Task: estimate the vdW-DF-cx result for a neutral Se vacancy (site 6 of 8) in Hf2ZrTiSe8 in P1 (24-atom cell).
Answer: computed energy gap between occupied and unoccupied states 0.000 eV

Task: estimate the HSE06 hybrid DFT result for the Ca2Pd3(100) surface in P4/mbm (10.5 Å film).
Answer: computed bandgap 0.00 eV

Task: estimate the HSE03 result for the SrAl(11-20) surface in R-3m (8.9 Å film).
Answer: computed bandgap 0.00 eV

Task: estimate the HSE06 hybrid DFT result for the (10-10) surface of KCoCl3 in P63/mmc (11.8 Å film).
Answer: average nearest-neighbor distance ⟨d_NN⟩ 2.613 Å, distance between the top and bottom atomic planes of the slab 9.935 Å and shortest nearest-neighbor distance 2.424 Å

Task: estimate the DFT (PBEsol) result for the Ta2CN(11-20) surface in P3m1 (4.8 Å film).
Answer: surface energy σ 1.72 J m-2

In the lab, undoped Cu2CdGeSe4 (α, stannite type, I-42m) shows a band gap of 1.29 eV.
Q: What does HSE06 hybrid DFT give for a substitutional Au impurity at the Cd site in stannite Cu2CdGeSe4 (1 in 5)?
A: The computed largest gap near E_F is 0.673 eV and the computed energy gap between occupied and unoccupied states is 0.000 eV.

Q: What does optB88-vdW give for a substitutional Zn impurity at the Al site (next to 10 Al and 2 Ni) in NiAl3 in Pmmm (1 in 24) (remark: doubtful: it includes the strain energy of another functional's geometry)?
A: The energy of substitution is 0.11 eV.

Task: estimate the DFT-LDA result for neutral H in an interstitial position in Ge7Si4C in Cm (36-atom cell).
Answer: density of states within about 0.4 eV of the Fermi energy 0.107 states/eV per atom

Q: What does HSE06 hybrid DFT give for RhCo2Ni2Al5 in P4/mmm?
A: The magnetic moment per atom is 0.19 Bohr magnetons per atom.

Task: estimate the r2SCAN meta-GGA result for Pb5MgSe3S3 in P4/mmm.
Answer: computed bandgap 0.67 eV

Q: What does r2SCAN+SOC give for the LuPtAl(010) surface in Pnma (8.7 Å film) (remark: doubtful: it includes the strain energy of another functional's geometry)?
A: The surface energy σ is 1.70 J m-2.

Task: estimate the r2SCAN+D3(BJ)-ATM result for the Ag5Al2(10-11) surface in R-3m (10.0 Å film) (remark: doubtful: it includes the strain energy of another functional's geometry).
Answer: surface energy σ 1.19 J m-2

Q: What does SCAN+rVV10 give for a neutral Sb antisite on the In site (site 6 of 6) in In6GaP6Sb in Cm (42-atom cell)?
A: The computed energy gap between occupied and unoccupied states is 0.000 eV.

Q: What does WC give for the Li2TiO3(010) surface in C2/c (8.6 Å film) (remark: doubtful: it includes the strain energy of another functional's geometry)?
A: The surface energy σ is 2.22 J m-2.

Q: What does SOGGA give for a substitutional Al impurity at the Mn site in Na2MnSnO4 in P2/m (1 in 4)?
A: The density of states within about 0.4 eV of the Fermi energy is 0.060 states/eV per atom, the spin polarization near the Fermi level is -7.35 %, the total spin moment m_s of the cell is 14.81 Bohr magnetons and the maximum spin magnetic moment on a single atom is 4.414 Bohr magnetons.

Task: estimate the HSE06 hybrid DFT result for the RbCo2Se2(101) surface in I4/mmm (11.0 Å film).
Answer: maximum spin magnetic moment on a single atom 2.300 Bohr magnetons

Task: estimate the HSE06 hybrid DFT result for TaNbVC2 in R3m.
Answer: density of states within about 0.4 eV of the Fermi energy 0.348 states/eV per atom

Q: What does HSE06 hybrid DFT give for Zr4Cu4Si3GeAs4 in I-42m?
A: The computed bandgap is 0.00 eV.

Task: estimate the DFT (PBEsol) result for Pb4Sn4S4Te3Se in Cm (remark: doubtful: the cell and its end members may not have kept one structure).
Answer: formation energy referenced to the R-3m phases of PbSnSSe and PbSnSTe 3.756 meV atom⁻¹

Q: What does r2SCAN meta-GGA give for a neutral Se antisite on the W site (site 2 of 2) in W2CrS4Se2 in P3m1 (36-atom cell) (remark: doubtful: the cells may be in different spin or electronic states, so their differences needn't come from the stated change)?
A: The total spin moment m_s of the cell is 8 Bohr magnetons and the maximum spin magnetic moment on a single atom is 2.369 Bohr magnetons.

Task: estimate the PET-MAD-S 1.6 (machine-learned potential) result for Pd8CuSi2 in Immm.
Answer: VRH shear modulus G 51.48 GPa, Hill Young's modulus E_H 139.9 GPa, Hill-averaged Poisson ratio 0.359, longitudinal sound velocity v_l (polycrystalline) 4.786 km s⁻¹, S-wave velocity of the polycrystalline material 2.247 km s⁻¹ and Debye temperature from elastic wave velocities 309.7 K

Task: estimate the HSE06 hybrid DFT result for the TiTa2Ru4Al(11-20) surface in R-3m (8.7 Å film).
Answer: density of states within about 0.2 eV of the Fermi energy 0.427 states/eV per atom

Task: estimate the MACE-MPA-0 (machine-learned potential) result for the MgScPtAu(110) surface in F-43m (11.5 Å film).
Answer: surface energy σ 0.97 J m-2

Task: estimate the HSE06 hybrid DFT result for ScPt9Sn2 in P4/mmm.
Answer: density of states within about 0.4 eV of the Fermi energy 0.391 states/eV per atom